Computed values

* CoPd5HfGe4 (Amm2, no. 38): AM05 (remark: doubtful: it includes the strain energy of another functional's geometry) E_f -0.54 eV/atom
* Zr2TiPdNi3As4 (Pm, no. 6): r²SCAN calculated HOMO-LUMO gap 0.000 eV
* NbRuCu (I4mm, no. 107), (110) slab, 11.4 Å thick: HSE (remark: doubtful: it includes the strain energy of another functional's geometry) surface formation energy 2.30 J m-2
* Ta5Sb4 (I4/m, no. 87), (001) slab, 5.3 Å thick: HSE D(E) averaged from about 0.2 eV below to about 0.2 eV above EF 0.541 states/eV per atom
* In5GaAs4Sb2 (Pmm2, no. 25), neutral As vacancy defect (v_As) (site 2 of 4), simulation box of 24 atoms: r²SCAN average displacement of first-nearest-neighbor atoms away from the defect site -0.118 Å, displacement d_max of the most displaced host atom 0.877 Å
* BaH2I2O7 (C2/c, no. 15), S replacing O (S_O) (site 4 of 4), substitution level 1/14: DD-RSH-CAM calculated widest band gap in the vicinity of the Fermi level 5.130 eV, calculated HOMO-LUMO gap 5.130 eV
* Al5Ga3N4P4 (P1, no. 1): GGA-PBEsol (remark: doubtful: it relaxed to a cell whose proportions differ from the given one's by over 8%) harmonic mean of the directional hole effective masses 0.455 mₑ, mixing enthalpy with respect to Cm Ga2NP and Cm Al2NP 40.69 meV atom⁻¹
* Pb2SeTe (I41/amd), neutral Se-on-Pb antisite, 32-atom cell: GGA-PBEsol (remark: doubtful: the moment doesn't fit the electron count, so bands are partly filled on this k-mesh) calculated HOMO-LUMO gap 0.000 eV
* Sr2ScO3Cl (P4/nmm, no. 129), (100) slab, 8.1 Å thick: HSE surface formation energy 0.72 J m-2
* HgZn2S2Se (R3m), P substituting for S (next to 4 Zn), 1 in 8: r²SCAN (remark: doubtful: the moment doesn't fit the electron count, so bands are partly filled on this k-mesh) total magnetic moment per cell 0.555 Bohr magnetons, maximum spin magnetic moment on a single atom 0.088 Bohr magnetons
* TiCoNiZn (I-4m2, no. 119), (100) slab, 3.8 Å thick: r²SCAN D(E) averaged from about 0.2 eV below to about 0.2 eV above EF 0.856 states/eV per atom
* HfZrCS (P63mc, no. 186), I replacing S (I_S), substitution level 1/8: LDA (remark: doubtful) D(E) averaged from about 0.4 eV below to about 0.4 eV above EF 0.264 states/eV per atom
* FeRh2In (Fm-3m), (110) surface, 8.7 Å film: rMS-RPBEl workfunction 4.36 eV
* V2Ru5Ir (Amm2, no. 38), neutral antisite Ru on the vanadium sublattice (Ru_V) (site 2 of 2), 32-atom supercell, referenced to the pure elements: HSE (remark: doubtful: it includes the strain energy of another functional's geometry) energy of formation 0.42 eV
* 1T-VS2 (P-3m1, no. 164): PBEsol+DMFT largest persistent d-electron local moment in the paramagnet 0.471 Bohr magnetons, largest instantaneous d-electron local moment 1.853 Bohr magnetons
* Pt8Ge (I4/mmm, no. 139), (100) slab, 8.3 Å thick: r²SCAN D(E) averaged from about 0.2 eV below to about 0.2 eV above EF 1.211 states/eV per atom
* Ca6As3O2 (I4/mmm, no. 139): r²SCAN D(E) averaged from about 0.4 eV below to about 0.4 eV above EF 0.519 states/eV per atom
* Hf6CuZn5 (Immm, no. 71), (001) slab, 20.7 Å thick: GGA-PBEsol D(E) averaged from about 0.2 eV below to about 0.2 eV above EF 0.765 states/eV per atom
* Zr3Co2PtAl3 (P-62m, no. 189), (10-10) slab, 12.0 Å thick: HSE03 (remark: doubtful: it includes the strain energy of another functional's geometry) surface formation energy 2.21 J m-2
* monazite-type CaSeO4 (P21/c), N substituting for O (site 4 of 4), 1 in 16: GGA-PBEsol calculated HOMO-LUMO gap 0.707 eV
* SrFeRhAs2 (I-4m2, no. 119), neutral Sr vacancy defect (v_Sr), simulation box of 25 atoms: GGA-PBEsol D(E) averaged from about 0.4 eV below to about 0.4 eV above EF 0.500 states/eV per atom
* MgHgTe2 (I-42d, no. 122), (110) slab, 9.1 Å thick: HISS electron affinity χ 3.61 eV
* Ta3Nb2C5 (Immm): SevenNet-0 (machine-learned potential) volume 11.3 Å³ per atom
* Ag3Sn (Imm2, no. 44), (100) slab, 6.3 Å thick: LDA workfunction 4.16 eV
* TiVC (I-42d, no. 122), (110) slab, 9.7 Å thick: r²SCAN average nearest-neighbor distance ⟨dNN⟩ 2.032 Å, film thickness t from the outermost nuclear positions 8.922 Å, minimum nearest-neighbour distance 1.972 Å
* 2H-YCuO2 (P63/mmc, no. 194), Pb replacing Y (Pb_Y), substitution level 1/8: HSE (remark: doubtful) total magnetic moment per cell 0.500 Bohr magnetons, maximum spin magnetic moment on a single atom 0.110 Bohr magnetons
* Ca4GeSe5 (I4, no. 79), neutral interstitial H atom (H_i), simulation box of 30 atoms: HSE (remark: doubtful: the run may have ended in a false, metastable or unconverged electronic or spin state) calculated widest band gap in the vicinity of the Fermi level 1.258 eV, calculated HOMO-LUMO gap 0.000 eV, total magnetic moment per cell 0.000 Bohr magnetons, maximum spin magnetic moment on a single atom 0.000 Bohr magnetons
* La2Pd4Ga3Si (C222), Zn substituting for Ga (4-fold site), 1 in 9: optB88-vdW (remark: doubtful: it includes the strain energy of another functional's geometry) substitution energy 0.02 eV
* InGaAsSb (P3m1, no. 156): optB88-vdW (remark: doubtful: it includes the strain energy of another functional's geometry) E_f -0.18 eV/atom
* Ga3Al2P5 (C2, no. 5), (100) slab, 12.9 Å thick: r2SCAN+D3(BJ) (remark: doubtful: it includes the strain energy of another functional's geometry) surface formation energy 1.64 J m-2
* Hf2ZrS4Se2 (P3m1, no. 156), Te replacing Se (Te_Se) (next to 3 Hf), substitution level 1/8: r2SCAN+D3(BJ) unit cell dimension a 3.691 Å, lattice constant c 18.09 Å, ⟨dNN⟩ (dopant site, 3-fold coordination) 2.865 Å, change in average atomic volume 1.252 %
* Ba2PtAl2 (R-3m, no. 166): r²SCAN D(E) averaged from about 0.2 eV below to about 0.2 eV above EF 1.046 states/eV per atom